The neutral V$_\text{Mn}$ defect in MgAg$_{2}$MnO$_{4}$ (P2/m) (32-atom cell) was studied in TASK (remark: doubtful: the moment doesn't fit the electron count, so bands are partly filled on this k-mesh), where its net spin moment of the cell equals 7.147 μB and its largest spin moment on one atom equals 3.113 μB. The F$_\text{O}$ defect in SrCa$_{2}$TeO$_{6}$ (R$\bar{3}$) (1 in 18) was studied in r2SCAN, where its net spin moment of the cell equals 1 μB and its largest spin moment on one atom equals 0.149 μB. The Sb$_\text{Te}$ defect in RbAuTe (P6$_{3}$/mmc) (1 in 8) was studied in HSE06 (remark: doubtful), where its net spin moment of the cell equals 0.000 μB and its largest spin moment on one atom equals 0.000 μB. Vanadium incorporated on the Nb sublattice in 1T-niobium disulfide (P$\bar{3}$m1) (1 in 9) was studied in r2SCAN+D3(BJ) (remark: doubtful), where its net spin moment of the cell equals 2.191 μB. The Cu$_\text{Ge}$ defect (site 3 of 3) in CaGe$_{2}$O$_{5}$ (P$\bar{1}$) (1 in 8) was studied in PBEsol, where its net spin moment of the cell equals 3 μB and its largest spin moment on one atom equals 0.935 μB. V substituting for Ge in orthorhombic MgGeN2 (Pna21) (1 in 8) was studied in PBEsol, where its net spin moment of the cell equals 1 μB and its largest spin moment on one atom equals 0.734 μB. Within HISS, the P$_\text{N}$ defect (site 1 of 3) in Hf$_{3}$Cr$_{2}$C$_{2}$N$_{3}$ (R3m) (1 in 12) (remark: doubtful) is found to have a net spin moment of the cell of 20.73 μB. Within PBEsol, the Zn$_\text{In}$ defect in a sheet of indium(III) chloride (InCl$_{3}$) (1 in 8) is found to have a net spin moment of the cell of 1 μB and a largest spin moment on one atom of 0.060 μB. The Zn$_\text{In}$ defect (site 1 of 8) in ordered InP$_{0.25}$As$_{0.375}$Sb$_{0.375}$ (Cm) (1 in 24) was studied in PBEsol (remark: doubtful), where its net spin moment of the cell equals 0.321 μB and its largest spin moment on one atom equals 0.037 μB. The Nb$_\text{Te}$ defect (6-fold site) in Te$_{4}$O$_{9}$ (R$\bar{3}$) (1 in 8) was studied in LDA (remark: doubtful), where its net spin moment of the cell equals 0.000 μB and its largest spin moment on one atom equals 0.000 μB. Within AM05, the neutral v$_\text{V}$ defect in KAg$_{2}$VO$_{4}$ (I$\bar{4}$2m) (32-atom cell) (remark: doubtful: the moment doesn't fit the electron count, so bands are partly filled on this k-mesh) is found to have a net spin moment of the cell of 3.884 μB and a largest spin moment on one atom of 0.523 μB. The N$_\text{O}$ defect (next to 2 Ge and 1 Ti) in TiGeO$_{4}$ (Pmc2$_{1}$) (1 in 16) was studied in r2SCAN, where its net spin moment of the cell equals 1 μB and its largest spin moment on one atom equals 0.702 μB. Within MN15-L, Cd substituting for Ge in α-quartz GeO2 (P3121) (11.1% Cd) is found to have a net spin moment of the cell of 2 μB and a largest spin moment on one atom of 0.729 μB. Within optB88-vdW, the neutral H$_\text{i}$ defect in Tl$_{2}$PbZrS$_{4}$ (C2/c) (32-atom cell) (remark: doubtful) is found to have a net spin moment of the cell of 0.232 μB and a largest spin moment on one atom of 0.067 μB. The neutral V$_\text{Cd}$ defect (site 2 of 2) in MgCd$_{2}$Zn$_{3}$O$_{6}$ (Pm) (24-atom cell) was studied in PBEsol, where its net spin moment of the cell equals 1.967 μB and its largest spin moment on one atom equals 0.416 μB. Within PBEsol+SOC, Gd substituting for Bi in Bi2Si3O9 (P63/m) (1 in 4) is found to have a net spin moment of the cell of 6.954 μB, a largest spin moment on one atom of 6.741 μB and a largest orbital moment on one atom, in size of 0.018 μB. Gd substituting for Cd in Cu2CdSiS4 (Pmn21) (1 in 4) was studied in HSE06 (remark: doubtful), where its net spin moment of the cell equals 7.75 μB and its largest spin moment on one atom equals 7.073 μB. Within rVV10, N substituting for O in HHgOF (P212121) (1 in 8) is found to have a net spin moment of the cell of 1 μB and a largest spin moment on one atom of 0.174 μB. Li substituting for Al (site 2 of 2) in rhombohedral Al4C3 (R-3m) (1 in 16) was studied in GAM (remark: doubtful: the moment doesn't fit the electron count, so bands are partly filled on this k-mesh), where its net spin moment of the cell equals 0.775 μB and its largest spin moment on one atom equals 0.204 μB. Within PBEsol, a neutral As-on-Se antisite (site 3 of 4) in AgTl2AsSe4 (P1) (32-atom cell) is found to have a net spin moment of the cell of 0.994 μB and a largest spin moment on one atom of 0.167 μB. Within r2SCAN+D3(BJ)-ATM, Si substituting for Sn in VPd9Sn2 (P4/mmm) (1 in 4) (remark: doubtful) is found to have a net spin moment of the cell of 2.571 μB. The Si$_\text{B}$ defect in Be$_{2}$H$_{4}$BNO$_{3}$F$_{2}$ (R3) (1 in 4) was studied in r2SCAN-L, where its net spin moment of the cell equals 1 μB and its largest spin moment on one atom equals 0.290 μB. The neutral V$_\text{I}$ defect (site 3 of 3) in Y$_{2}$I$_{3}$ (C2/m) (30-atom cell) was studied in LDA, where its net spin moment of the cell equals 0.999 μB and its largest spin moment on one atom equals 0.184 μB. Within PBEsol, Zn substituting for Zr in cubic BaZrO3 (Pm-3m) (1 in 8) (remark: doubtful) is found to have a net spin moment of the cell of 1.381 μB and a largest spin moment on one atom of 0.152 μB. Within r2SCAN, the neutral V$_\text{Cd}$ defect (site 2 of 3) in ordered Mg$_{0.25}$Cd$_{0.75}$Se (P3m1) (32-atom cell) (remark: doubtful: the moment doesn't fit the electron count, so bands are partly filled on this k-mesh) is found to have a net spin moment of the cell of 1.557 μB and a largest spin moment on one atom of 0.348 μB. A neutral Nb vacancy in NbCrPt6 (P4/mmm) (32-atom cell) was studied in r2SCAN (remark: doubtful), where its net spin moment of the cell equals 13.28 μB. Within PBEsol+U, the Hg$_\text{In}$ defect in indium vanadate-V (1 in 4) (remark: doubtful: the moment doesn't fit the electron count, so bands are partly filled on this k-mesh) is found to have a net spin moment of the cell of 0.734 μB and a largest spin moment on one atom of 0.106 μB. S substituting for O in LiLa2FeO6 (R-3) (16.7% S) was studied in r2SCAN+rVV10 (remark: not the ground state), where its net spin moment of the cell equals 3 μB and its largest spin moment on one atom equals 2.577 μB. The Te$_\text{Nb}$ defect in cubic pyrochlore calcium pyroniobate (1 in 8) was studied in PBEsol (remark: doubtful: the moment doesn't fit the electron count, so bands are partly filled on this k-mesh), where its net spin moment of the cell equals 0.549 μB and its largest spin moment on one atom equals 0.083 μB. Within HISS, the neutral V$_\text{Ni}$ defect in Pd$_{3}$Ni (P4/mmm) (32-atom cell) (remark: doubtful: the run may have ended in a false, metastable or unconverged electronic or spin state) is found to have a net spin moment of the cell of 14.43 μB and a largest spin moment on one atom of 1.481 μB. Within MS-B86bl, the Ge$_\text{P}$ defect (site 1 of 3) in ordered Ga$_{0.4}$Al$_{0.6}$P (I$\bar{4}$m2) (1 in 25) (remark: doubtful) is found to have a net spin moment of the cell of 0.258 μB and a largest spin moment on one atom of 0.048 μB. Within AM05, Ge substituting for As in Ba2CdAsBi (Cmc21) (1 in 6) (remark: doubtful: the moment doesn't fit the electron count, so bands are partly filled on this k-mesh) is found to have a net spin moment of the cell of 0.519 μB and a largest spin moment on one atom of 0.110 μB.